Task: estimate the PET-OMat-S (machine-learned potential) result for cubic NbRu₂Al in Fm3̄m ((001) in-plane biaxial strain of +0.5%).
Answer: ΔE vs. the undeformed cell 0.919 meV per atom and average in-plane normal stress (+ tensile, − compressive) 2.011 GPa

Q: What does DFT-PBEsol give for orthorhombic ordered Ga₀.₇₅Al₀.₂₅P₀.₅As₀.₅ in Fmm2 (under +1.8% shear between [010] and [001])?
A: The ΔE vs. the undeformed cell is 1.272 meV per atom and the τ_shear is 1.058 GPa.

Q: What does DFT (LDA) give for chalcopyrite CuAlSe2 in I-42d (+0.75% uniaxial strain along [110])?
A: The ΔE vs. the undeformed cell is 0.312 meV per atom and the longitudinal stress in uniaxial tension (+) or compression (−) is 0.642 GPa.

Task: estimate the DFT-r2SCAN result for fluorite-type strontium dichloride in Fm3̄m ((111) in-plane biaxial strain of +2.4%).
Answer: ΔE vs. the undeformed cell 3.915 meV per atom and average in-plane normal stress (+ tensile, − compressive) 1.021 GPa

Q: What does DFT (LDA) give for Y2CBr2 in R-3m (+3.6% shear strain between [11-20] and [0001])?
A: The ΔE vs. the undeformed cell is 0.990 meV per atom and the τ_shear is 0.389 GPa.

Task: estimate the DFT-PBEsol result for B-type yttrium sesquioxide (under +2.25% shear between [100] and [010]).
Answer: ΔE vs. the undeformed cell 2.062 meV per atom and τ_shear 2.178 GPa

Task: estimate the r²SCAN+D4 result for trigonal MgHgZnSe₃ in P3m1 ((112̄0) in-plane biaxial strain of -2%).
Answer: ΔE vs. the undeformed cell 5.467 meV per atom and average in-plane normal stress (+ tensile, − compressive) -1.677 GPa

Task: estimate the rev-vdW-DF2 result for rhombohedral tungsten(IV) telluride (WTe₂) in R3m ((0001) in-plane biaxial strain of +3%).
Answer: ΔE vs. the undeformed cell 19.38 meV per atom and average in-plane normal stress (+ tensile, − compressive) 4.026 GPa

Task: estimate the DFT-r2SCAN result for rhombohedral ordered Mg₀.₅Cd₀.₅O in R3̄m (+2.4% (0001) biaxial strain, out-of-plane dimension fixed).
Answer: ΔE vs. the undeformed cell 13.04 meV per atom and average in-plane normal stress (+ tensile, − compressive) 7.697 GPa

Task: estimate the DFT-PBEsol result for tetragonal ordered Ga₀.₂Al₀.₈N in I4/m (ε_[001] = +1.5%, uniaxial).
Answer: ΔE vs. the undeformed cell 1.813 meV per atom and longitudinal stress in uniaxial tension (+) or compression (−) 4.545 GPa

Task: estimate the DFT-PBEsol result for rhombohedral ordered In₀.₇₅Al₀.₂₅P₀.₂₅As₀.₇₅ in R3m (ε_[11̄00] = -3%, uniaxial).
Answer: ΔE vs. the undeformed cell 6.106 meV per atom and longitudinal stress in uniaxial tension (+) or compression (−) -2.447 GPa

Q: What does MEAM (force field) give for fcc platinum ((111) in-plane biaxial strain of +2.25%)?
A: The ΔE vs. the undeformed cell is 14.58 meV per atom and the average in-plane normal stress (+ tensile, − compressive) is 6.562 GPa.